Calculated properties

cubic InP (F-43m, #216), silicon substitutional on phosphorus, charge -1, Td symmetry by r²SCAN => mean distance from Si to 4 In neighbours (for the defect's Si, 64-site cell, one k-point) 2.531 Å, net spin moment 0 μB